DFT results

With r2SCAN meta-GGA, we obtain for a Ga atom (neighbours O at 1.90, 1.92, 1.93, 2.05 and 2.12 Å; nearest metal Ga at 2.90 Å; 3.71 Å from the defect) at an O vacancy (charge +1; the missing O was bonded to 3 Ga; nearest metals Ga at 1.7 Å, Ga at 2.0 Å, Ga at 2.3 Å, Ga at 3.3 Å and Ga at 3.3 Å) in amorphous-phase Ga2O3 (remark: a learned potential made the glass; this form is never the stable one in HSE06) an atomic s spin population ρs in the PAW sphere of 0.004 electrons, a l = 1 projected spin population in the atom's PAW augmentation sphere of 0.002 electrons and a spin-up minus spin-down d occupation in the atom's PAW sphere of 0.000 electrons.

With HSE06 on r2SCAN geometries, we obtain for an In atom (neighbours O at 2.07, 2.09, 2.17, 2.18 and 2.28 Å; nearest metal Ga at 3.01 Å; 4.96 Å from the defect) at an O vacancy (charge +1; the missing O was bonded to 2 Ga and 1 Zn; nearest metals Ga at 1.7 Å, Ga at 1.9 Å, Zn at 2.3 Å, Ga at 3.6 Å and In at 3.8 Å) in InGaZnO4 (amorphous, low density, 4.75 g/cm³) (remark: a learned potential made the glass; this form is never the stable one in HSE06) an atomic s spin population ρs in the PAW sphere of 0.004 electrons, a l = 1 projected spin population in the atom's PAW augmentation sphere of 0.001 electrons and a spin-up minus spin-down d occupation in the atom's PAW sphere of 0.000 electrons.

Calculations on a Zn atom (neighbours O at 1.84, 1.89 and 2.13 Å; nearest metal Ga at 2.72 Å; 2.14 Å from the defect) at an O vacancy holding one H (charge 0; as H on metal; the missing O was bonded to 2 Ga and 2 Zn; nearest metals Ga at 1.6 Å, Ga at 1.7 Å, Zn at 2.1 Å, Zn at 2.4 Å and Zn at 2.9 Å) in a-GaZnO (Ga:Zn = 1:1) with r2SCAN meta-GGA (remark: a learned potential made the glass; this form is never the stable one in HSE06) yield an atomic s spin population ρs in the PAW sphere of 0.023 electrons, a l = 1 projected spin population in the atom's PAW augmentation sphere of 0.036 electrons and a spin-up minus spin-down d occupation in the atom's PAW sphere of 0.014 electrons.

With LAK on r2SCAN geometries, we obtain for a Ga atom (neighbours O at 1.87, 1.95 and 1.97 Å; H at 1.77 Å; nearest metal Zn at 2.71 Å; 1.63 Å from the defect) with the most spin in its sphere at an O vacancy holding one H (charge 0; as H on metal; the missing O was bonded to 1 Ga and 3 Zn; nearest metals Ga at 1.6 Å, Zn at 2.0 Å, Zn at 2.1 Å, Zn at 2.8 Å and Ga at 3.2 Å) in a-GaZnO (Ga:Zn = 1:5) (remark: a learned potential made the glass; this form is never the stable one in HSE06) an atomic s spin population ρs in the PAW sphere of 0.062 electrons, a l = 1 projected spin population in the atom's PAW augmentation sphere of 0.070 electrons and a spin-up minus spin-down d occupation in the atom's PAW sphere of 0.013 electrons.

With LAK on r2SCAN geometries, we obtain for an In atom (neighbours O at 1.99, 2.10, 2.13, 2.14 and 2.16 Å; nearest metal Zn at 3.03 Å; 4.24 Å from the defect) at interstitial H (charge 0; as H on metal; nearest metals Zn at 1.7 Å, In at 2.2 Å, Zn at 2.4 Å, Zn at 2.6 Å and Zn at 3.2 Å) in a-In–Ga–Zn–O with cation ratio In:Ga:Zn = 1:1:2 (remark: a learned potential made the glass; the structure isn't a minimum in HSE06; this form is never the stable one in HSE06) an atomic s spin population ρs in the PAW sphere of -0.001 electrons, a l = 1 projected spin population in the atom's PAW augmentation sphere of 0.000 electrons and a spin-up minus spin-down d occupation in the atom's PAW sphere of 0.001 electrons.

With HSE06 on r2SCAN geometries, we obtain for an In atom (neighbours O at 2.04, 2.04, 2.05 and 2.06 Å; H at 2.10 Å; nearest metal Zn at 3.10 Å; 2.1 Å from the defect) at interstitial H (charge 0; as H on metal; nearest metals Zn at 1.7 Å, In at 2.1 Å, In at 3.0 Å, In at 3.1 Å and In at 3.2 Å) in a-InZnO (In:Zn = 5:1) (remark: a learned potential made the glass; the structure isn't a minimum in HSE06; this form is never the stable one in HSE06) an atomic s spin population ρs in the PAW sphere of -0.009 electrons, a l = 1 projected spin population in the atom's PAW augmentation sphere of -0.007 electrons and a spin-up minus spin-down d occupation in the atom's PAW sphere of 0.009 electrons.

With HSE06 on r2SCAN geometries, we obtain for an In atom (neighbours O at 2.07, 2.10, 2.11, 2.12 and 2.39 Å; nearest metal Ga at 3.08 Å; 6.15 Å from the defect) at an O vacancy holding one H (charge 0; as H on metal; the missing O was bonded to 3 Ga; nearest metals Ga at 1.8 Å, Ga at 2.0 Å, Ga at 2.7 Å, Ga at 3.1 Å and Ga at 3.4 Å) in a-InGaO (In:Ga = 1:5) (remark: a learned potential made the glass; this form is never the stable one in HSE06) an atomic s spin population ρs in the PAW sphere of 0.006 electrons, a l = 1 projected spin population in the atom's PAW augmentation sphere of 0.001 electrons and a spin-up minus spin-down d occupation in the atom's PAW sphere of 0.001 electrons.

Calculations on a Ga atom (neighbours O at 1.85, 1.94, 1.97, 1.99 and 2.04 Å; nearest metal Ga at 2.84 Å; 4.25 Å from the defect) at an O vacancy holding one H (charge 0; as H on metal; the missing O was bonded to 3 In and 1 Ga; nearest metals Zn at 1.7 Å, Ga at 1.8 Å, In at 2.5 Å, Zn at 2.9 Å and Zn at 3.5 Å) in amorphous In-Ga-Zn oxide (In:Ga:Zn = 3:1:2) with r2SCAN meta-GGA (remark: a learned potential made the glass; this form is never the stable one in HSE06) yield an atomic s spin population ρs in the PAW sphere of 0.003 electrons, a l = 1 projected spin population in the atom's PAW augmentation sphere of 0.002 electrons and a spin-up minus spin-down d occupation in the atom's PAW sphere of 0.000 electrons.